Formula; Case; Functional; Remark; Overall migration barrier of the domain wall past the defect in the easier direction [eV]; Overall DW propagation barrier across the defect site (harder direction) [eV]
substitutional Mg on the Ti site at the (101)-oriented head-to-tail 90° domain wall of tetragonal PbTiO3; charge -2, defect at (0.5, 0.5, 0.5) of the non-polar parent's cell, one defect per 89 Å² of wall; r2SCAN+rVV10; "not checked against measurements; the periodic cell distorts the wall's potential step; uncorrected for its images' field, which can attract the wall; a lower bound"; 0.198; 0.199